According to DFT-HSE06, a Si dangling bond (backed by three Si) with added H near the interface of HfO2/SiO2 on Si(001) (0.7 Å deep in Si, interface 4, bottom Si(001)/SiO2 interface) (remark: one site in one model; a lower structure may be missing; this method missed its lab check) has a binding energy referenced to interstitial hydrogen 6.5 Å inside the silicon (positive when bound, Fermi level at the silicon valence band edge) of 1.87 eV, a hydrogen binding energy relative to its interstitial position 6.5 Å into the silicon (Fermi energy at the centre of the Si band gap, positive if favourable) of 2.43 eV and a binding energy with respect to the hydrogen interstitial 6.5 Å deep in the silicon (positive when bound) for a Fermi level at the silicon conduction band edge of 1.97 eV. At the HSE06 ΔSCF on r2SCAN geometries level, N on O's site next to Si on Hf's site in HfSiO4 (I41/amd) (charge +1, atom: N with 1 O at 1.52 Å and 2 Si at 1.80 to 1.86 Å, part of the defect) (remark: such values missed their lab check) shows a N 1s XPS chemical shift vs. N on the O site (q = -1) of 4.61 eV. According to r2SCAN+rVV10, a Cl atom (in AlCl2; bonded to Al) of reacted AlCl3 (split into AlCl2 (on Hf and O) and Cl (on Hf)) on clean monoclinic HfO2(001) slab (adsorbed at an areal density of 0.95/nm²) (remark: the surface is metastable, as it has a lower form; other products may be lower) has a bond distance R(Cl–Al) of 2.08 Å and a height relative to the topmost heavy atom of the surface before adsorption of 3.2 Å. According to harmonic transition-state theory on optB88-vdW//rev-vdW-DF2, BH3* → BH2* + H* on Mo(321) already carrying 7.2 × 10¹⁴ Cl adatoms/cm² (cell cross-section 1.11 nm^2) (remark: the same calculation in rev-vdW-DF2 missed its lab check on clean surfaces' barriers; the layer rearranges into a higher form than its reference, and a lower one may exist; any barrier to entering the layer is left out) has a log10 of the reactive sticking probability at 300 °C, assuming no blocking by the layer of 0.0. According to r2SCAN on PBEsol geometries, randomly placed Ga atoms on Ir sites in Ir (Fm-3m) (2.9 per 100 lattice sites) has an electronic density of states at the Fermi energy, N(E_F) of 0.84 states/(eV atom). At the DFT-r2SCAN level, an O atom (bonded to 2 Ga and 1 Zn; 3.11 Å from the defect) at interstitial H (charge -1; as H on metal; nearest metals Zn at 1.6 Å, Ga at 1.7 Å, Ga at 3.5 Å, In at 3.5 Å and In at 3.6 Å) in amorphous In-Ga-Zn oxide (In:Ga:Zn = 1:1:2) (remark: such values missed their lab check; a learned potential made the glass; usually not the lowest form at this charge) shows a ¹⁷O QCC (C_Q) of 5.36 MHz and a quadrupolar asymmetry of 0.20. According to DD-r2SCAN, substitutional F on the O site in C-type Y2O3 (spin magnetic moments of 0 and 1 μB in charge states +1 and 0, respectively) (remark: the host also self-traps holes; such values missed their lab check) has an emission bandwidth at 0 K for hole capture by a center of charge 0 of 0.57 eV. At the r2SCAN-D4//ωB97X-D3(BJ) level, the gas-phase proton-transfer reaction SiHCl(CH3)2 + HCl → SiHCl2CH3 + CH4 (remark: the same calculation in ωB97M-V missed its lab check on activation energies) shows a 298 K activation enthalpy for the singlet channel measured from the separated-reactant asymptote of 134.6 kJ mol⁻¹. At the DFT-r2SCAN level, interstitial C next to a vacancy of Al in Al3Li (Pm-3m) (in a hole beside the vacant site) (remark: not checked against measurements) shows a formation energy relative to the most stable C site in the extreme Al-rich limit, where a native defect has zero formation energy of 0.68 eV, a formation energy relative to the most stable C site in the extreme Li-rich limit, where a native defect has zero formation energy of 0.56 eV and a ΔE_f relative to the most stable C site (midpoint chemical potentials) of 0.62 eV. At the DFT-HSE06 level, a C-on-Si antisite next to substitutional F on the C site in 4H-SiC (P63mc) (hexagonal (h) Si site and quasicubic (k) C site, spin moment 0 μB (q = +3) and 1 μB (q = +2), metastable at q = +3) (remark: such values missed their lab check) shows a 0 K emission peak width (FWHM) for capture of a CBM electron by the +3 charge state of 0.39 eV. At the LAK with a full core hole on r2SCAN geometries level, an O atom (neighbours In at 2.09 Å (which has 5 O), In at 2.11 Å (6 O), In at 2.28 Å (6 O), In at 2.46 Å (6 O)) in non-crystalline In-Ga oxide of metal composition In:Ga = 2:1 (quenched structure 6, no defects, broadening of 1 eV, energy axis shifted so the ZnO peak matches experiment) (remark: not checked against measurements; a learned potential made the glass) shows an oxygen K-edge photoabsorption cross section at peak 1 of 4 of 1.16 Mb, a σ_peak (O K-edge, 2nd of 4 peaks) of 0.61 Mb, a σ_peak (O K-edge XAS, peak 3 of 4) of 0.67 Mb and an O K-edge absorption cross section at the 4th of 4 peaks of 0.45 Mb. According to CCSD(T)//ωB97X-D3(BJ), the gas-phase dissociative ionization e⁻ + Y(NMe2)2(OH) → Y(NMe2)(OH) + NMe2⁺ (rearranged) + 2 e⁻ (remark: not checked against measurements) has a thermodynamic threshold (T = 0 K) of 9.30 eV. According to r2SCAN+rVV10, the band of the rock of CH3 bonded to Si (mixed with the bend of OH bonded to two Al; the highest in wavenumber of 3 such; 3 modes per cell) at the reacting site before the step O-SiMe3* + AlMe3 → O-AlMe2* + SiMe4 (earlier: SiMe3(NMe2) binds at O-H and loses NMe2 as HNMe2) on (0001)-oriented α-Al2O3 with a hydroxylated surface (15.3 bridging OH sites/nm²) (supercell cross-section 1.4 nm²) has a weight of the assigned motion in the band of 53 %. At the ωB97X-D3(BJ) level, the gas-phase addition Mo((CH3)3CN)2Cl2 + HCl → Mo((CH3)3CNH)((CH3)3CN)Cl3 shows an interatomic distance of the former H–Cl bond in the product of 3.63 Å, a residual H···Cl Mayer bond order in the product after cleavage of that bond of 0.00, a length of the newly formed Mo–Cl bond in the product of 2.37 Å, a Mo-Cl Mayer BO (bond formed, product) of 1.02, a length of the newly formed H–N bond in the product of 1.01 Å and a H-N Mayer BO (bond formed, product) of 0.95. According to ωB97M-V without VV10//ωB97X-D3(BJ), gaseous YCl3(py) (name: trichloro(pyridine)yttrium) has a μ of 8.47 D. According to LC-ωPBE-D3(BJ)/SMD//B3LYP-D4, hydrolysis of the Si–O bond in the SiO2 cluster model SiF3-OSi(OH)3 by H2O in aqueous solution (no further explicit solvent waters, etchant at 1 M, associative pathway) (remark: this method missed its lab check) has a relative Gibbs energy of the post-reaction complex (25 °C, separated reactants as zero) of 23.6 kJ mol⁻¹.